yttrium niobium oxide (YNb2O6) (space group C2/m, monoclinic), (010) slab, 5.7 Å film by DFT-PBEsol => density of states within about 0.2 eV of the Fermi level 0.261 states/eV per atom